At the DFT (PBE) level, a sheet of ZrHfSe2Te2 (uniaxially strained by +2% along a shortest lattice vector, transverse dimensions unchanged) shows a work function of 5.00 eV. According to PET-MAD-S 1.6 (machine-learned potential), rhombohedral In3Au2Pd (#160) (under biaxial strain of +1.5% in the (0001) plane) has a volume of 22.4 Å³ per atom. At the AM05 level, tetragonal CdYRbN2 (#115) shows a volume of 23.2 Å³ per atom. At the r2SCAN meta-GGA level, monoclinic V2Ti2Si3Ge (#6) (uniaxial [010] strain of -2%) shows a density of states within about 0.2 eV of the Fermi level of 0.624 states/eV per atom, an energy relative to the unstrained cell of 3.578 meV/atom and a uniaxial stress, positive in tension of -4.027 GPa. According to DFT-LDA, orthorhombic Ru2SrBaO6 (#44) (remark: doubtful) has a density of states within about 0.2 eV of the Fermi level of 0.758 states/eV per atom. According to DFT-LDA, CuGaO2 (R3m) has a density of states within about 0.2 eV of the Fermi level of 0.369 states/eV per atom and a mean Fermi velocity of 1.718 10⁵ m/s. At the HSE06@PBE level, monoclinic ZnMgGe2O4 (#6) (Pm site ordering, fraction of unlike pairs = 58%) shows a calculated band gap of 1.92 eV. At the DFT (PBE) level, WC-type NbN shows a lattice constant a of 2.954 Å, a lattice constant c of 2.875 Å, a density of 8.169 g/cm³ and a mean distance to the nearest neighbour of 2.231 Å. In experiments on it, a = 2.95, c = 2.772 Å (WC type, N-deficient, NbN0.80-NbN0.90). In experiments on NbN (hexagonal), the density is 8.4 g/cm³. At the DFT (PBE) level, Zr3Ta3Ga4 (Amm2) shows a volume of 18.2 Å³ per atom. At the PET-MAD-S 1.6 (machine-learned potential) level, a sheet of TiTe2 shows a lowest optical phonon at the zone centre (negative if imaginary) of 91.40 cm⁻¹. According to r2SCAN+D3(BJ), hexagonal ZrWS2Te2 (#187) has a density of states within about 0.2 eV of the Fermi level of 0.458 states/eV per atom. At the r2SCAN meta-GGA level, Ca3CoNb2O9 (P1) shows a largest spin moment on one atom of 2.680 μB. At the DFT (PBEsol) level, orthorhombic WNb (#65) shows a volume of 16.5 Å³ per atom. At the r2SCAN meta-GGA level, rhombohedral Al3LuO6 (#146) shows a hole mass (harmonic mean over directions) of 2.450 m_e, a shear modulus (Hill average) of 113.9 GPa, a Young's modulus (Hill average) of 289.4 GPa, an elastic constant C11 of 409.8 GPa and an elastic constant C12 of 174.7 GPa. According to DFT (PBE), orthorhombic TaTiC2 (#25) (remark: doubtful: it includes the strain energy of another functional's geometry) has a formation energy of -0.19 eV per atom. According to DFT-LDA, hexagonal PtPd4Ge (#187) (remark: doubtful: it includes the strain energy of another functional's geometry) has a formation energy of -0.18 eV per atom.